DFT results

[PBEsol] cubic Li2PdAl in F-43m, point defect Va_Li^{0} (next to 4 Al and 4 Li), periodic cell with 64 atoms: mean radial displacement of the defect's first coordination shell (positive outward) = -0.197 angstrom, maximum host-atom displacement Δr_max = 0.417 angstrom
[PBE+D3(BJ)] trigonal Te, point defect Va_Te^{0}, periodic cell with 27 atoms: mean radial displacement of the defect's first coordination shell (positive outward) = -0.220 angstrom, maximum host-atom displacement Δr_max = 0.230 angstrom
[LDA] CuAu-ordered InGaSb2 in P-4m2, point defect In_Ga^{0}, periodic cell with 32 atoms: mean radial displacement of the defect's first coordination shell (positive outward) = 0.132 angstrom, maximum host-atom displacement Δr_max = 0.132 angstrom
[PBEsol] costibite CoSbS, point defect Sb_Co^{0}, periodic cell with 24 atoms: mean radial displacement of the defect's first coordination shell (positive outward) = 0.281 angstrom, maximum host-atom displacement Δr_max = 0.357 angstrom
[PBE] rhombohedral InAlAsSb in R3m, point defect As_Sb^{0}, periodic cell with 28 atoms: mean radial displacement of the defect's first coordination shell (positive outward) = -0.144 angstrom, maximum host-atom displacement Δr_max = 0.151 angstrom
[LDA] TaSbO5 in Pm, neutral O vacancy (next to 2 Sb and 1 Ta), 28-atom cell: mean radial displacement of the defect's first coordination shell (positive outward) = -0.007 angstrom, maximum host-atom displacement Δr_max = 0.243 angstrom
[r2SCAN] monoclinic Hf4Zr2C3N3 in Cm, point defect Va_Hf^{0} (next to 3 C and 3 N), periodic cell with 24 atoms: mean radial displacement of the defect's first coordination shell (positive outward) = 0.117 angstrom, maximum host-atom displacement Δr_max = 0.140 angstrom
[PBEsol] tetragonal Sc3InN4 in I4/mmm, point defect Sc_In^{0}, periodic cell with 32 atoms: mean radial displacement of the defect's first coordination shell (positive outward) = -0.058 angstrom, maximum host-atom displacement Δr_max = 0.061 angstrom
[PBEsol] CdHgSeTe in P3m1, neutral Se vacancy, 36-atom cell: mean radial displacement of the defect's first coordination shell (positive outward) = -0.154 angstrom, maximum host-atom displacement Δr_max = 1.817 angstrom
[PBEsol] monoclinic In2GaAl2As5 in Cm, point defect Va_As^{0} (next to 3 Ga and 1 In), periodic cell with 30 atoms: mean radial displacement of the defect's first coordination shell (positive outward) = -0.236 angstrom, maximum host-atom displacement Δr_max = 1.071 angstrom
[PBEsol] rhombohedral RuCuAl4 in R-3m, point defect Va_Ru^{0}, periodic cell with 24 atoms: mean radial displacement of the defect's first coordination shell (positive outward) = 0.013 angstrom, maximum host-atom displacement Δr_max = 0.028 angstrom
[PBE] trigonal InGa5P6 in P3m1, point defect Va_P^{0} (site 1 of 6), periodic cell with 36 atoms: mean radial displacement of the defect's first coordination shell (positive outward) = -0.172 angstrom, maximum host-atom displacement Δr_max = 0.262 angstrom